Calculated properties

With r2SCAN, we obtain for ZrNiInSe3 (Cmcm, No. 63) a DOS near EF (about ±0.4 eV) of 0.544 states/eV per atom.
With PBEsol, we obtain for the point defect Y_Hf in Co2HfSi2 (I4/mmm, No. 139) (1 of 5 replaced) a DOS near EF (about ±0.4 eV) of 0.564 states/eV per atom.
Calculations on the point defect Si_Mg× in BaMg2AgSi (I4mm, No. 107) (simulation box of 25 atoms) with vdW-DF-cx yield a DOS near EF (about ±0.4 eV) of 0.423 states/eV per atom.
Calculations on Ta substituting for Hf (8-fold site) in Hf5CuPb3 (P63/mcm) (10% Ta) with PBEsol yield a DOS near EF (about ±0.4 eV) of 0.686 states/eV per atom.
With PBEsol, we obtain for the point defect As_Pd in fcc Pd (1 of 27 replaced) a DOS near EF (about ±0.4 eV) of 1.516 states/eV per atom.
With HSE06, we obtain for the point defect Bi_Sn (next to 2 S and 4 Te) in TiSn3S4Te4 (C2, No. 5) (1 of 6 replaced) a DOS near EF (about ±0.4 eV) of 0.220 states/eV per atom.
Calculations on HfZr2AlN (Cmcm, No. 63) with LDA yield a DOS near EF (about ±0.4 eV) of 0.600 states/eV per atom.
With optB88-vdW, we obtain for a neutral Pt vacancy in SrScPt2In (I-4m2) (25-atom cell) a DOS near EF (about ±0.4 eV) of 0.700 states/eV per atom.
Calculations on the point defect Zn_Mn in MnAu2 (Pnma, No. 62) (1 of 8 replaced) with HSE06 yield a DOS near EF (about ±0.4 eV) of 0.288 states/eV per atom, a spin polarisation near the Fermi level of -2.51 %, a M_tot per cell of 4.458 μ_B and a maximum site-projected spin moment of 4.502 μ_B.
Calculations on the point defect As_Si in Zr2Si2TeSe (P4mm, No. 99) (1 of 8 replaced) with r2SCAN yield a DOS near EF (about ±0.4 eV) of 0.233 states/eV per atom.
With PBEsol, we obtain for Hf5Ti3Zn2 (Amm2, No. 38) a DOS near EF (about ±0.4 eV) of 1.121 states/eV per atom and a mixing enthalpy with respect to I4/mmm Ti4Zn and I4/mmm Hf4Zn of 23.13 meV atom⁻¹.
Calculations on MgRhPdGa (F-43m, No. 216) with SCAN yield a DOS near EF (about ±0.4 eV) of 0.375 states/eV per atom.
Calculations on Sr2Ir4InGe3 (P-4m2, No. 115) with BEEF-vdW yield a DOS near EF (about ±0.4 eV) of 0.448 states/eV per atom.
With vdW-DF-C09, we obtain for Ta2PdSe6 (C2/m, No. 12) a DOS near EF (about ±0.4 eV) of 0.182 states/eV per atom.
Calculations on the point defect Vac_Ta× (site 3 of 3) in Ta3WS7Se (Cm, No. 8) (simulation box of 36 atoms) with rVV10 yield a DOS near EF (about ±0.4 eV) of 0.529 states/eV per atom.
With r²SCAN+rVV10, we obtain for Sc substituting for Cr in AlB2-type CrB2 (P6/mmm) (1 in 8) a DOS near EF (about ±0.4 eV) of 0.357 states/eV per atom, a spin polarisation near the Fermi level of 58.73 %, a M_tot per cell of 13.31 μ_B and a maximum site-projected spin moment of 2.028 μ_B.
With GAM, we obtain for Y4ZnSe3 (I4/mmm, No. 139) a DOS near EF (about ±0.4 eV) of 0.528 states/eV per atom.
With r2SCAN, we obtain for RuFeIr6 (P4/mmm, No. 123) a DOS near EF (about ±0.4 eV) of 0.834 states/eV per atom and a maximum site-projected spin moment of 3.341 μ_B.
With r²SCAN+rVV10, we obtain for the point defect In_Mg in SrCa3Mg (Pm-3m, No. 221) (1 of 6 replaced) a DOS near EF (about ±0.4 eV) of 0.941 states/eV per atom.
Calculations on the point defect Vac_Nb× (site 5 of 6) in Nb6WC2N5 (P1, No. 1) (simulation box of 28 atoms) with r²SCAN+SOC yield a DOS near EF (about ±0.4 eV) of 0.301 states/eV per atom.
With PBEsol, we obtain for the point defect Pb_Si (4-fold site) in La2Cu4ZnSi3 (C222, No. 21) (1 of 9 replaced) a DOS near EF (about ±0.4 eV) of 0.428 states/eV per atom.
Calculations on Pt3CuAl6 (P3m1, No. 156) with PBEsol yield a DOS near EF (about ±0.4 eV) of 0.185 states/eV per atom.
Calculations on the point defect Y_i× in Y4AsSe3 (Pm-3m, No. 221) (simulation box of 32 atoms) with PBEsol yield a DOS near EF (about ±0.4 eV) of 0.453 states/eV per atom.
Calculations on Ru2Ni5Ge2Si2 (P3m1) with HSE06 yield a DOS near EF (about ±0.4 eV) of 0.294 states/eV per atom.
Calculations on Fe2Co3 (P-6m2, No. 187) with HSE06 yield a DOS near EF (about ±0.4 eV) of 0.455 states/eV per atom, a spin polarisation near the Fermi level of -52.40 % and a maximum site-projected spin moment of 3.245 μ_B.
With r²SCAN+SOC, we obtain for Ag substituting for Tl in Hf2TlC (P63/mmc) (1 in 8) a DOS near EF (about ±0.4 eV) of 0.345 states/eV per atom.
With HSE06, we obtain for the point defect Si_C in Zr2NbCN2 (P-3m1, No. 164) (25% Si doping) a DOS near EF (about ±0.4 eV) of 0.264 states/eV per atom.
Calculations on La2Ru2Zn (C2/m) with HSE06 yield a DOS near EF (about ±0.4 eV) of 0.489 states/eV per atom.
With HSEsol, we obtain for the point defect Vac_Pt× (5-fold site) in Ca2TaPt3Ge4 (P-4m2, No. 115) (simulation box of 30 atoms) a DOS near EF (about ±0.4 eV) of 0.320 states/eV per atom.
With PBEsol, we obtain for Ba substituting for Sr (20-fold site) in Sr3Pd7In2 (R-3m) (1 in 12) a DOS near EF (about ±0.4 eV) of 0.430 states/eV per atom.
With AM05, we obtain for YMoO4 (I41/amd) a DOS near EF (about ±0.4 eV) of 0.547 states/eV per atom, a spin polarisation near the Fermi level of 54.61 % and a maximum site-projected spin moment of 0.640 μ_B.
Calculations on Ba2SnPbRh2Ge4 (Amm2, No. 38) with WC yield a DOS near EF (about ±0.4 eV) of 0.423 states/eV per atom and a mixing enthalpy with respect to I4mm BaSnRhGe2 and I4mm BaPbRhGe2 of -0.355 meV atom⁻¹.